First-principles data

According to PBE, MgS2 (space group R-3m) (started as R-3m) (remark: doubtful) has a static dielectric constant of 9.3.
According to rev-vdW-DF2, Ag6 Sb1 Sn1 (space group Pmm2) has a formation energy of 0.03 eV/atom.
According to PBEsol, C1 Hf2 S2 (space group I4/mmm) (remark: doubtful) has a density of states within about 0.2 eV of the Fermi level of 0.067 states/eV per atom.
At the PBEsol level, MgCdS2 (space group R-3m) (+0.75% biaxial strain in the (0001) plane) shows an electron effective mass of 0.28 m_e.